| Compound | Case | Theory | Remark | Minimum bond distance r_min(Si–H) [Å] | d_max(Si–H) [Å] | r(Si-Si) [Å] | Distance from adsorbate Si to the bonded surface O atom [Å] | z coordinate relative to the highest non-hydrogen atom of the slab without adsorbate [Å] |
|---|---|---|---|---|---|---|---|---|
| bare m-ZrO2(-111) surface | Si atom (bonded to 3 H and Si, and to O of the surface) of intact adsorbed Si2H6, θ = 0.75 nm⁻² | r²SCAN+rVV10 | at best metastable, as a reacted form is lower | 1.49 | 1.64 | 2.40 | 1.72 | 1.2 |